First-principles data

[transition-state theory on rev-vdW-DF2//r²SCAN+rVV10] bare W(110) surface, isopropoxodimethylaluminium adsorbed on a full inhibitor layer of aniline (bound by aniline → C6H6N* + ½ H2; 2.7 per nm²), less one molecule per cell,, in-plane cell area 1.48 nm² (remark: not checked against measurements; with estimated vibrations): kB T² d ln k_des/dT for molecular desorption at 250 °C = 1.79 eV, log10 of the rate coefficient for molecular desorption in s⁻¹ at 150 °C = -1.4, log10 of the rate coefficient for molecular desorption in s⁻¹ at 250 °C = 2.7, log10 of the rate coefficient for molecular desorption in s⁻¹ at 350 °C = 5.4